At the DFT-HSE06 level, a neutral tellurium vacancy (3-fold site) in a sheet of Te₂Se (48-atom cell) (remark: doubtful: the cells may differ in a second way, such as a distortion that only some of them made, so their differences needn't come from the stated change) shows a VBM depth below vacuum of 5.96 eV.
At the DFT-r2SCAN level, a neutral Zr vacancy in Hf3ZrP4 (space group P3m1) (32-atom cell) shows an average outward relaxation of the first-neighbor shell around the defect of -0.035 angstrom and a maximum change in position of a host atom of 0.111 angstrom.
According to r²SCAN+SOC, ScPtGa (space group #187) has a D(E) averaged from about 0.4 eV below to about 0.4 eV above EF of 0.534 states/eV per atom.
At the DFT-HSE06 level, a neutral iron vacancy in Hf₅Fe₂Au (space group #140) (32-atom cell) shows a D(E) averaged from about 0.4 eV below to about 0.4 eV above EF of 0.638 states/eV per atom.
According to DFT-HSE06, La₂YIn₃Te₆ (space group #12) has a length of lattice vector a of 7.887 angstrom, a lattice constant b of 13.65 angstrom, a c of 8.513 angstrom, a mass density of 5.626 g/cm³, a mean NN distance of 3.209 angstrom and a conventional-cell β of 108.0 °.
According to OFR2, a nanosheet of InAlCl₆ (space group #5) (4 layers) has an electron affinity of 3.81 eV.
At the HISS level, a (100)-oriented HfAsP surface (space group #129) (7.2 Å film) (remark: doubtful: it includes the strain energy of another functional's geometry) shows an E_surf of 1.60 J/m^2.
At the r²SCAN+SOC level, a (101̄0)-oriented Hf₆GaBi₂ surface (space group #189) (6.6 Å film) shows a D(E) averaged from about 0.2 eV below to about 0.2 eV above EF of 0.979 states/eV per atom.
According to DFT-r2SCAN, a neutral manganese antisite on the iron site in MnFeSi₂ (space group #123) (32-atom cell, from the pure elements) (remark: doubtful: the cells may be in different spin or electronic states, so their differences needn't come from the stated change) has a formation enthalpy of -0.15 eV.
At the DFT-HSE06 level, Mg4RhAu2Ag (space group R-3m) shows a D(E) averaged from about 0.4 eV below to about 0.4 eV above EF of 0.274 states/eV per atom.
According to vdW-DF3-opt1, a (001)-oriented TiNb₄C₄ surface (space group #87) (6.7 Å film) has a work function φ of 3.90 eV.
According to DFT-PBEsol, Sc₄GeTe₄ (space group #12) (remark: without LO-TO splitting) has a highest Γ-point phonon frequency of 253 cm-1.
At the DFT-PBEsol level, the (001) surface of KBr3 (space group P-1) (7.0 Å film) shows a VBM depth below vacuum of 6.04 eV.
At the DFT-r2SCAN level, a neutral hafnium vacancy (next to 12 Fe, 1 Hf and 3 V) in Hf₃VFe₈ (space group #160) (36-atom cell) (remark: doubtful) shows an average outward relaxation of the first-neighbor shell around the defect of -0.050 angstrom and a maximum change in position of a host atom of 0.192 angstrom.
According to DFT-HSE06, a (110)-oriented IrPdCuGa surface (space group #216) (10.6 Å film) has a work function φ of 4.88 eV.
According to rVV10, a nanosheet of SnH₂F₂ (space group #4) (1 layer) has a thickness excluding van der Waals radii of 6.589 angstrom.